DFT results

compound & system & method & remark & ¹⁷O quadrupolar coupling constant C_Q [MHz] & asymmetry parameter of the nuclear quadrupole interaction \\
\hline
amorphous form of InGaZnO₄ & O atom (bonded to 3 In and 1 Ga; 3.65 Å from the defect) at an O vacancy (charge 0; the missing O was bonded to 1 In and 3 Zn; nearest metals In at 1.6 Å, Zn at 1.8 Å, Zn at 2.2 Å, Zn at 2.6 Å and In at 3.2 Å) & r²SCAN & such values missed their lab check; a learned potential made the glass; the sign means little, as η is near 1 & -1.73 & 0.92 \\